Simulation summary

tetragonal Cd3 S1 Te2 (I-4m2) by PBE => energy of formation -0.5 eV/atom
orthorhombic Ga3 N2 P1 (Cmc2_1) by LDA (remark: doubtful: it includes the strain energy of another functional's geometry) => energy of mixing from GaP and GaN in the P3m1 structure 123.9 meV/atom
rhombohedral Bi(10-11) slab, 18.9 Å film by BLYP => density of states within about 0.2 eV of the Fermi level 0.263 states/eV per atom
ScInN2 (Pmmn), (010) surface, 9.1 Å film by rev-vdW-DF2 => ionization energy 4.4 eV
cubic Ag1 Ni2 Sn1 (Fm-3m), Li atom occupying a Ni lattice site (Li(Ni)), 1 in 16 by MACE-MPA-0 (machine-learned potential) => substitution energy -0.7 eV
TaMo3S6Se2 (Imm2), neutral Se vacancy, 24-atom cell by PBE+D3(BJ) => density of states within about 0.4 eV of the Fermi level 0.305 states/eV per atom
orthorhombic Al1 Ga1 In1 Sb3 (Pmm2), Se atom occupying a Sb lattice site (Se(Sb)) (site 4 of 6), 1 in 12 by PBEsol => substitution energy -0.2 eV
Sn2S3Se, Zr substituting for Sn (next to 5 S and 1 Se) in a sheet, 1 in 12 by HSE06@PBE => theoretical widest gap near the Fermi level 1.502 eV, theoretical gap between filled and empty levels 1.502 eV
cubic Pd1 Se2(010) slab (Pa-3), 9.4 Å film by optB86b-vdW => density of states within about 0.2 eV of the Fermi level 0.421 states/eV per atom
polar orthorhombic ZrO2, N atom occupying an O lattice site (N(O)) (3-fold site), 1 in 16 by PBEsol => theoretical widest gap near the Fermi level 2.548 eV, theoretical gap between filled and empty levels 0.780 eV; vs expt.: undoped ZrO2 (phase not stated): band gap 5.8 eV
cubic Ca3 Sr1 (Pm-3m) by PBEsol => density of states within about 0.4 eV of the Fermi level 1.215 states/eV per atom
hexagonal Se1 V1(11-20) slab (P6_3/mmc), 7.3 Å film by PW91 (remark: not the ground state) => net moment 1.0 μB/atom